First-principles data

Crystal  Case  Theory  Remark  ⁶⁹Ga isotropic hyperfine coupling [MHz]  Anisotropic part (A∥ − a$_{iso}$)/2 of the ⁶⁹Ga hyperfine interaction [MHz]
α-gallium nitride  Cd-Mn pair (Cd$_{Ga}$–Mn$_{Ga}$), charge -1, spin 2, about Cs symmetry, nucleus: Ga with 4 N at 1.91 to 1.95 Å, 3.21 Å from the atom with the most spin, mean of 2 alike  DD-PBE0 on HSE06 geometries  the isotropic part lacks core polarization  11.2  0.76